DFT results

Lu2TaNbO8 (space group P2) was studied in r2SCAN, where its hole mass (harmonic mean over directions) equals 1.804 m_e, its highest zone-centre vibration of the computed cell equals 815.3 cm⁻¹ and its energy of mixing from LuTaO4 and LuNbO4 in the P2/c structure equals 0.544 meV/atom.

Cs2Sn2Br2Cl3I (space group Amm2) was studied in r2SCAN, where its hole mass (harmonic mean over directions) equals 0.168 m_e.

Within r2SCAN+D4, Cd2Mg2S3Se (space group R3m) is found to have a hole mass (harmonic mean over directions) of 0.514 m_e.

Within PBEsol, Sr4ZnS5 (space group I4/mmm) is found to have a hole mass (harmonic mean over directions) of 0.775 m_e, a shear modulus (Hill average) of 32.60 GPa, a Young's modulus (Hill average) of 81.49 GPa, an elastic constant C11 of 93.44 GPa and an elastic constant C12 of 41.54 GPa.

Within PBEsol, TaNbV2O10 (space group Amm2) is found to have a hole mass (harmonic mean over directions) of 1.756 m_e.

LiBa2CuAs2 (space group P-6m2) was studied in PBEsol, where its hole mass (harmonic mean over directions) equals 0.125 m_e, its shear modulus (Hill average) equals 33.04 GPa, its Young's modulus (Hill average) equals 80.74 GPa, its elastic constant C11 equals 98.55 GPa and its elastic constant C12 equals 25.03 GPa.

Within r2SCAN, CaBi2SO3 (space group Cm) is found to have a hole mass (harmonic mean over directions) of 1.032 m_e and a highest zone-centre vibration of the computed cell of 511.6 cm⁻¹.

Within optB88-vdW, Cs2H2FBr3 (space group Fmm2) (remark: doubtful) is found to have a hole mass (harmonic mean over directions) of 0.937 m_e.

Pb5Se4Te (space group R-3m) was studied in OFR2 (remark: doubtful), where its hole mass (harmonic mean over directions) equals 0.142 m_e.

Cs2KRbS2 (space group P-4m2) was studied in HSE03+SOC (remark: doubtful), where its hole mass (harmonic mean over directions) equals 2.250 m_e.

AlGa3P2AsSb (space group Pmm2) was studied in HISS (remark: doubtful), where its hole mass (harmonic mean over directions) equals 0.299 m_e.

TeAsI (space group P6_3mc) was studied in TASK, where its hole mass (harmonic mean over directions) equals 0.675 m_e.

BaSe2 (space group I4/mmm) was studied in AM05 (remark: doubtful: it relaxed to a cell whose proportions differ from the given one's by over 8%), where its hole mass (harmonic mean over directions) equals 0.764 m_e.

Within r2SCAN+SOC, half-Heusler HfPtGe is found to have a hole mass (harmonic mean over directions) of 0.283 m_e.

KAgRbIrH6 (space group F-43m) was studied in LDA (remark: doubtful), where its hole mass (harmonic mean over directions) equals 0.679 m_e.

Pb2ZnO2Cl2 (space group C2/m) was studied in BEEF-vdW, where its hole mass (harmonic mean over directions) equals 1.259 m_e, its shear modulus (Hill average) equals 14.78 GPa, its Young's modulus (Hill average) equals 37.46 GPa and its Poisson's ratio (Hill average) equals 0.268.

CsK3H3Br (space group Pmmm) was studied in PBEsol (remark: doubtful), where its hole mass (harmonic mean over directions) equals 1.412 m_e.

SrMgZn2HF7 (space group Amm2) was studied in mBEEF, where its hole mass (harmonic mean over directions) equals 1.796 m_e.

Within r2SCAN, Rb2TiCl2Br4 (space group C2/m) (remark: doubtful) is found to have a hole mass (harmonic mean over directions) of 2.099 m_e.

Within PBEsol, Rb2ThCl4IBr (space group Cm) (remark: doubtful) is found to have a hole mass (harmonic mean over directions) of 4.054 m_e.

CuAgIn2Se2Te2 (space group P1) was studied in r2SCAN (remark: doubtful: the gap is so narrow that the bands may be inverted), where its hole mass (harmonic mean over directions) equals 0.134 m_e.

ZnAgAsO4 (space group Cmcm) was studied in MS-B86bl (remark: doubtful), where its hole mass (harmonic mean over directions) equals 3.058 m_e.

Within r2SCAN+D3(BJ)-ATM, Ca3Ta2O8 (space group C2/m) is found to have a hole mass (harmonic mean over directions) of 2.522 m_e.

Within PBEsol, BaPtF6 (space group R-3m) (remark: doubtful) is found to have a hole mass (harmonic mean over directions) of 6.915 m_e.

GaAl4BN6 (space group Cm) was studied in r2SCAN, where its hole mass (harmonic mean over directions) equals 0.748 m_e.

CdIn2SnO6 (space group R-3) was studied in r2SCAN (remark: doubtful), where its hole mass (harmonic mean over directions) equals 1.681 m_e.

Within mBJ, Ba3Ga2O6 (space group I4/mmm) is found to have a hole mass (harmonic mean over directions) of 1.374 m_e.

Within LDA, Mg3NbSbO8 (space group R3m) (remark: doubtful) is found to have a hole mass (harmonic mean over directions) of 1.258 m_e.

Within PBEsol+D3(BJ), CsRbSe (space group F-43m) (remark: doubtful) is found to have a hole mass (harmonic mean over directions) of 2.219 m_e.

Within r2SCAN, K2Li4BiAs (space group Pmm2) is found to have a hole mass (harmonic mean over directions) of 0.308 m_e, a highest zone-centre vibration of the computed cell of 428.5 cm⁻¹ and an energy of mixing from KLi2As and KLi2Bi in the Pmmn structure of 12.44 meV/atom.

Mg3BeSe4 (space group P-43m) was studied in r2SCAN, where its hole mass (harmonic mean over directions) equals 0.572 m_e, its highest zone-centre vibration of the computed cell equals 431.6 cm⁻¹ and its energy of mixing from MgSe and BeSe in the F-43m structure equals 46.38 meV/atom.

Cu2InBSe4 (space group I-4) was studied in TASK, where its hole mass (harmonic mean over directions) equals 0.386 m_e.